crystal & space group & case & functional & result \\
\hline
Al$_2$YLuO$_6$ & Fm$\bar{3}$m, #225 & - & rev-vdW-DF2 & calculated smallest valence-to-conduction band gap at the same k-point 2.925 eV \\
AuCuO4 & Amm2 & at 4 GPa & PBE+D3(BJ) & calculated band-gap energy 0.00 eV \\
Ga$_2$InSc$_3$N$_6$ & Cm, #8 & +1.5% isotropic strain within the (001) plane & r²SCAN+rVV10 & CBM effective mass 0.51 m₀ \\
MoSe$_2$ & - & sheet & r2SCAN & valence band maximum below the vacuum level 5.51 eV \\